{"formula": "YbCmSe3", "sg": "Cmcm, no. 63", "xc": "r²SCAN+rVV10", "product of resistivity and electron mean free path along the least favourable axis [×10⁻¹⁶ Ω m²]": 143, "spin polarisation of the current [%]": -12}